Q: What does HSE06 give for Mn on Ga's site next to a vacancy of N in wurtzite GaN [P63mc] (charge +1, spin 2, about Cs symmetry, nucleus: N with 1 Mn at 1.93 Å and 3 Ga at 1.98 Å, 1.93 Å from the atom with the most spin)?
A: The isotropic ¹⁴N hyperfine coupling a is -3.36 MHz, the axial ¹⁴N hyperfine coupling b (A∥ = a + 2b) is -1.80 MHz, the quadrupole coupling eQVzz/h of ¹⁴N is 1.17 MHz, the field-gradient asymmetry η is 0.12, the net spin on the atom (in its Voronoi cell) is -0.087 electrons and the net s spin on the atom (in its PAW sphere) is -0.007 electrons.

Task: estimate the rev-vdW-DF2 on r²SCAN+rVV10 geometries result for single Re atom on S-deficient freestanding monolayer 1T-PtS2, one S atom removed from the top surface (remark: the same calculation in r2SCAN+rVV10 missed its lab check; the saddle is unconfirmed).
Answer: energy relative to the free atom (at the transition state for passing through) -1.11 eV

Q: What does ωB97X-D3(BJ) give for the reactant complex of the gas-phase ligand exchange Nb(CH3)3Cl2 + Zn(C2H5)2 → Nb(C2H5)(CH3)3Cl + Zn(C2H5)Cl (singlet)?
A: The entropy at 298 K and 1 bar relative to the separated reactants is -173.1 J/(mol K) and the total Hirshfeld charge on the first reactant's atoms is 0.08 e.

Q: What does r²SCAN+rVV10//rev-vdW-DF2 give for SiH3CH3(ad) → SiH2CH3(ad) + H(ad) on RuSi(110) (CsCl prototype, Ru/Si-terminated) with CH3 precoverage 8.2 nm⁻² (supercell area of 0.97 nm²) (remark: the same calculation in rev-vdW-DF2 missed its lab check on clean surfaces' barriers; the surface itself rearranges; the layer rearranges into a higher form than its reference, and a lower one may exist)?
A: The activation barrier from the adsorbed reactant is 0.33 eV, the reverse activation barrier from the separately adsorbed products is 0.82 eV, the energy of the transition state relative to the gas-phase reactant is 0.01 eV and the energy of the transition state less that on the clean surface, both relative to the gas is 1.42 eV.

Q: What does TASK give for an O vacancy with 2 of its neighboring O swapped for 2 N, near the a-Al2O3/a-InGa3Zn2O8 interface (0.3 Å from interface 1 on the amorphous InGa3Zn2O8 side) (remark: one site in one model; involves a charge at which two N have bonded as N2 or its anion; includes a wider rearrangement of the stack; the same calculation in HSE06 missed its lab check)?
A: The transition level above valence band of amorphous InGa3Zn2O8 (+5/+3) is 1.12 eV.

Q: What does r²SCAN give for W on Si's site in 4H-SiC [P63mc] (4H polytype, quasi-cubic (k) Si site, charge +1, 1 unpaired electron) (remark: rough, as its electronic state depends on the k-points)?
A: The distance from W to C (the 3 nearest C) is 1.99 Å, the stretching force constant between W and C (the 3 nearest C) is 16.5 eV/Å², the distance from W to C (the 4th nearest C) is 2.01 Å and the stretching force constant between W and C (the 4th nearest C) is 14.7 eV/Å².

Task: estimate the harmonic transition-state theory on RPBE//rev-vdW-DF2 result for the reaction Al(C2H5)3* → Al(C2H5)2* + C2H5* on Al-terminated θ-CuAl2(001) precovered with 1.1 hfac per nm² (1.83 nm² cell, hfac: hexafluoroacetylacetonate) (remark: the surface itself rearranges; may be too fast, as any rise to the separated fragments isn't counted; the reactant is unbound in this method, so this means little).
Answer: log10 of the forward rate constant in s⁻¹ (200 °C) 10.5, log10 of the forward rate constant in s⁻¹ (300 °C) 10.7 and log10 of the forward rate constant in s⁻¹ (400 °C) 10.9

Task: estimate the r²SCAN result for yttrium and vanadium co-doped ZrO2, monoclinic P21/c polymorph, 6.25% and 6.25% of cation sites respectively (unstressed, disorder represented by a single Zr28Y2V2O64 quasirandom cell) (remark: not checked against measurements).
Answer: mean optical permittivity 4.97

Task: estimate the HSE06 result for Ta replacing In in ordered In0.25Al0.75As [P-43m] (ordered alloy).
Answer: zero phonon line (electron capture at charge +1) 1.20 eV, relaxation energy (electron capture at charge +1) 0.13 eV, mean phonon energy (electron capture at charge +1) 35 meV, lower bound on the Huang Rhys factor (electron capture at charge +1) 3.6, classical barrier to nonradiative capture (electron capture at charge +1) 2.26 eV and emission peak if radiative (electron capture at charge +1) 1.07 eV

Q: What does r²SCAN give for an O atom (bonded to 2 In and 1 Ga; 2.41 Å from the defect) at interstitial H (charge -1; as a hydroxyl; nearest metals Ga at 2.4 Å, Ga at 2.4 Å, Ga at 2.5 Å, In at 2.6 Å and Ga at 2.8 Å) in a-In–Ga–Zn–O with cation ratio In:Ga:Zn = 1:4:1 (remark: not checked against measurements; a learned potential made the glass; metals trap two of the electrons, and in HSE06 such forms are almost never as stable as charge +1; includes a lasting rearrangement of the glass; without the cell's charged background, about 0.2 eV higher per unit of positive charge; with the core hole its sign may differ)?
A: The initial-state O 1s binding-energy shift (relative to its element's mean in the defect-free film) is -0.56 eV and the initial-state O 1s binding-energy shift (relative to the same atom without the defect) is -0.39 eV.

Task: estimate the r²SCAN with a full core hole result for an O atom (of a hydroxyl; neighbours Ga at 1.95 Å (which has 5 O), Ga at 2.03 Å (6 O), In at 2.32 Å (5 O); H at 0.994 Å; 0.99 Å from the defect) at interstitial H (charge +1; as a hydroxyl; nearest metals Ga at 2.5 Å, Ga at 2.6 Å, Ga at 2.6 Å, In at 2.8 Å and In at 2.9 Å) in a-InGaO (In:Ga = 2:1) (remark: such values missed their lab check; a learned potential made the glass).
Answer: shift of the onset of the O K-edge absorption (relative to the same atom without the defect) 1.93 eV and shift of the centroid of the O K-edge absorption (relative to the same atom without the defect) 1.24 eV

Q: What does HSE06 give for a vacancy of N next to interstitial H in β-Si3N4 [P63/m] (on the N site with 3 Si neighbours at a mean 1.74 Å, net spin 0 μB at charge -2 and 1 μB at charge -3)?
A: The transition level above valence band (-2/-3) is 5.65 eV and the transition level below conduction band (-2/-3) is 0.11 eV.

Task: estimate the LAK on r²SCAN geometries result for an O atom (bonded to 2 In and 1 Zn; to 2 In and 2 Zn without the defect; 3.69 Å from the defect) at an O vacancy with one H 3.6 Å away (charge -1; as H on metal; the missing O was bonded to 2 In and 1 Zn; the metals nearest to the vacant site are Zn at 1.4 Å, Ga at 1.5 Å, In at 2.4 Å, Zn at 2.9 Å and Zn at 3.5 Å) in amorphous InGaZnO4 (cooled at 3 K/ps) (remark: such values missed their lab check; a learned potential made the glass; metals trap two of the electrons, and in HSE06 such forms are almost never as stable as charge +1; the sign means little, as η is near 1).
Answer: quadrupole coupling C_Q of ¹⁷O -2.84 MHz

Task: estimate the r²SCAN+rVV10//rev-vdW-DF2 result for NH3 adsorbed on the Ru(10-15) surface with 1.8 preadsorbed EtCp ligands per nm² (supercell area of 1.69 nm²) (remark: the same calculation in rev-vdW-DF2 missed its lab check on clean surfaces; the clean surface's cell may differ in width).
Answer: change in adsorption energy from the clean surface (positive if weaker) 0.39 eV

Q: What does RPBE at r²SCAN's lattice give for the vacancy-Al pair (Va_La–Al_La) in hexagonal lanthanum oxide (charge -3, C1 but nearly Cs symmetry, local vibrational mode: the 3rd highest of 4) (remark: its lab check passed, but had no case like this)?
A: The harmonic wavenumber is 617 cm-1.

Q: What does rev-vdW-DF2 give for the transition state for diffusion of O into the Si/Ti-terminated C54-TiSi2(131) surface (axes a < b < c, the most weakly bound atom of an adsorbed layer of 9.5 O atoms/nm² (7 per cell), with the others left on the surface, between its most stable site on the surface and that up to 2.15 Å deep)?
A: The largest displacement of a host atom (in the cell, from all its O atoms together) is 1.21 Å and the strain energy of the host lattice (in the cell, from all its O atoms together) is 3.12 eV.

Task: estimate the transition-state theory on ωB97M-V//r²SCAN+rVV10 result for the reaction O-Co(iPr-amd)* + H2S → O-Co(SH)* + HiPr-amd (co-reactant's ligand exchange; following O-H* + Co(iPr-amd)2 → O-Co(iPr-amd)* + HiPr-amd; the grafted Co is bonded to one O and one OH of the surface; iPr-amd = N,N'-diisopropylacetamidinato) on α-cristobalite SiO2(101) with 4.9 single Si-OH groups per nm² (1.63 nm² supercell) (remark: r2SCAN+rVV10 missed its lab check on barriers; the products lie above the transition state; the reference surface isn't in its lowest form; the reference surface relaxed to a lower form).
Answer: log10 of the rate of crossing the barrier in s⁻¹ (from the gas at 1 Torr, per free site, 100 °C) 4.5, log10 of the rate of crossing the barrier in s⁻¹ (from the gas at 1 Torr, per free site, 200 °C) 3.9, log10 of the rate of crossing the barrier in s⁻¹ (from the gas at 1 Torr, per free site, 300 °C) 3.5, log10 of the rate of crossing the barrier in s⁻¹ (from the gas at 1 Torr, per free site, 400 °C) 3.2, log10 of the rate constant of crossing the barrier in s⁻¹ (from the adsorbed state, 100 °C) 9.7 and log10 of the rate constant of crossing the barrier in s⁻¹ (from the adsorbed state, 200 °C) 10.1

Task: estimate the LAK on r²SCAN geometries result for an O atom (neighbours Zn at 1.96 Å (which has 4 O), Zn at 1.98 Å (4 O), Zn at 2.03 Å (4 O), In at 2.20 Å (5 O); 2.44 Å from the defect) at an O vacancy (charge 0; the missing O was bonded to 2 In and 2 Zn; nearest metals In at 1.6 Å, In at 1.9 Å, Zn at 2.3 Å, Zn at 2.7 Å and Zn at 2.9 Å) in a-In–Ga–Zn–O with cation ratio In:Ga:Zn = 5:1:6 (remark: such values missed their lab check; a learned potential made the glass).
Answer: quadrupole coupling C_Q of ¹⁷O 1.94 MHz and field-gradient asymmetry η 0.88

Task: estimate the rev-vdW-DF2 result for an ordered monolayer of the aminosilane C10H17NSi (O-H* + R-SiMe2(NMe2) → O-SiMe2R* + HNMe2, R = phenyl) on Si(111), with one OH on each top Si atom (2.23 molecules/nm², 2 per cell) (remark: this kind of calculation missed its lab check; such changes were mostly too negative).
Answer: change in work function on coating (the step in the vacuum level, with no band bending) -0.33 eV

Q: What does HSE06+D3(BJ) give for an extra hydrogen atom in an interstitial position near the boundary between HfO2 (amorphous) and WS2 (monolayer) (0.4 Å deep on the ML WS2 side of interface 2, +1 charge state bonded to 1 O, -1 charge state bonded to 1 Hf) (remark: one site in one model; this method missed its lab check)?
A: The effective correlation energy U (charge 0) is -3.07 eV.

Q: What does harmonic transition-state theory on rev-vdW-DF2 give for HCOOH* → HCOO* + H* on Mo(321) already carrying 3.0 × 10¹⁴ (CH3)3CN/cm² (supercell area of 1.67 nm²) (remark: this method missed its lab check on clean surfaces' barriers; the layer has a lower arrangement that the search missed; counts from the reactant's rearranged layer; the search may have missed a lower arrangement of the layer; any barrier to entering the layer is left out)?
A: The log10 of the reaction probability per collision from the gas (300 °C, if the layer doesn't block it) is 0.0.

Task: estimate the r²SCAN result for the 13 non-hydroxyl O atoms (those within 4 Å of the defect) at interstitial H (charge +1; as a hydroxyl; nearest metals Zn at 2.2 Å, Zn at 2.3 Å, Zn at 2.4 Å, Zn at 2.5 Å and Zn at 2.6 Å) in amorphous In-Zn oxide (In:Zn = 1:5) (remark: not checked against measurements; a learned potential made the glass; without the cell's charged background, about 0.2 eV higher per unit of positive charge).
Answer: mean initial-state O 1s binding-energy shift (relative to the same atoms without the defect) 0.04 eV

Task: estimate the ωB97M-V//ωB97X-D3(BJ) result for the gas-phase reaction Ta(CH3)3Cl2 + CH3CH2OH → Ta(CH3CH2O)(CH3)2Cl2 + CH4 (remark: this method missed its lab check on transition metals' reaction enthalpies).
Answer: reaction enthalpy at 298 K -176.5 kJ/mol, Gibbs energy of reaction at 100 °C and 1 bar -167.6 kJ/mol, Gibbs energy of reaction at 200 °C and 1 bar -164.8 kJ/mol, Gibbs energy of reaction at 300 °C and 1 bar -161.8 kJ/mol and Gibbs energy of reaction at 400 °C and 1 bar -158.7 kJ/mol

Task: estimate the B3LYP-D4/C-PCM result for the fourth transition state in the aqueous cleavage of the Si-O bond of Si(NH2)3-OSiH3 (a cluster model of silicon oxynitride) by H3PO4 with H3O⁺ (3 further explicit waters, etchant at 1 mol/L, its parts already together, associative path; at this point: Si-O breaks and H transfer).
Answer: Si-O distance (bond to the leaving group) 2.528 Å and magnitude of the imaginary frequency 102 cm-1

Q: What does binary-encounter-Bethe (BEB) theory on G0W0 levels//ωB97X-D3(BJ) give for gaseous As(SiH3)3 (name: tris(silyl)arsine) (remark: not checked against measurements)?
A: The electron-impact ionization rate coefficient (Maxwellian electrons, kT = 2 eV) is 6.6e-16 m³/s, the electron-impact ionization rate coefficient (Maxwellian electrons, kT = 3 eV) is 5.2e-15 m³/s, the electron-impact ionization rate coefficient (Maxwellian electrons, kT = 5 eV) is 3.2e-14 m³/s and the electron-impact ionization rate coefficient (Maxwellian electrons, kT = 10 eV) is 1.5e-13 m³/s.

Q: What does r²SCAN+rVV10 give for the reaction N-H* + TiF4 → N-TiF3* + HF (first ligand exchange) on TiN(111), with a full layer of NH in the places of the next N (0.93 nm² cell)?
A: The length of the new Ti-N bond in the product is 1.81 Å.

Task: estimate the r²SCAN result for Na replacing Al in corundum (alumina) (spin state with total moment 2 μB for defect charge +2 and 3 μB for defect charge +1, metastable form of the defect at charge +1) (remark: the spin is unsure; a lower electronic state was found; one charge would lose its carrier to a band; such energies were too low in their lab check).
Answer: vertical emission energy if radiative (electron capture at charge +2) 3.59 eV and vertical photoionization energy (hole release from charge +2) 3.56 eV

Q: What does optB88-vdW//rev-vdW-DF2 give for the reaction H2* → 2 H* on Ir(111) precovered with 2.5 Me-amd per nm² (1.61 nm² cell, Me-amd: N,N'-dimethylacetamidinate) (remark: the same calculation in rev-vdW-DF2 missed its lab check on clean surfaces' barriers; the saddle is mainly another motion than the bond's breaking)?
A: The activation barrier from the adsorbed reactant is 0.26 eV, the reverse activation barrier from the separately adsorbed products is 1.04 eV and the energy of the transition state relative to the gas-phase reactant is 0.13 eV.

Q: What does LAK on r²SCAN geometries give for an O atom (bonded to 1 In and 3 Ga at 1.89 to 2.45 Å) in a-InGaO (In:Ga = 1:2) (defect-free quenched configuration #7) (remark: such values missed their lab check; a learned potential made the glass)?
A: The quadrupole coupling C_Q of ¹⁷O is 3.10 MHz.

Task: estimate the B3LYP-D4/C-PCM result for the aqueous-phase hydrolysis of the Ti-O linkage by H3O⁺ in the Ti(OH)3-OTi(OH)3 cluster representing TiO2 (etchant 1 mol dm⁻³, 1 additional explicit solvent water, hydrolytic cleavage) (remark: this method missed its lab check; the metal has fewer neighbors than in many solids, so may react far more easily than its film; the metal may hold too few waters; with so few waters the barrier may be far off; ωB97M-V's barriers on metals are below measured ones; forms with a further bridge, which can be much lower, were left out).
Answer: Gibbs energy rise at 25 °C (between the two points that set ωB97M-V's barrier) 42.7 kJ/mol

Q: What does r²SCAN give for layered hexagonal GaN alloyed with Li and Hf (2.08% and 4.17% of the cation sublattice, respectively), flat layers imposed (unstressed, disorder represented by a single Ga45Hf2LiN48 quasirandom cell) (remark: not checked against measurements)?
A: The energy relative to the wurtzite phase is 420.2 meV per formula unit.

Task: estimate the HSE06 ΔSCF on r²SCAN+rVV10 geometries result for a surface Cu atom (bonded to 2 O; 0.6 Å below the adsorbate-free surface's top heavy atom) beside reacted 1,3-dimethylimidazol-2-ylidene (turned into C5H8N2O (with O from the slab, with no bond to the surface)) on bare (111) face of Cu2O (at a coverage of 0.81/nm²) (remark: its lab check passed, but had no case like this; another termination may be more stable; the surface is metastable, as it has a lower form; includes a rearrangement of the slab; other products may be lower; less sure for a transition metal in a compound).
Answer: core-level Cu 2p3/2 binding-energy shift (relative to the substrate's own line) 0.20 eV